Calculated properties

When a (110)-oriented film of Ni2AgSi (about 8 Å thick (on the ordered crystal's own axes), with Au for the outermost Ag) is calculated with SOGGA, the density of states within about 0.2 eV of the Fermi level is 0.503 states/eV per atom.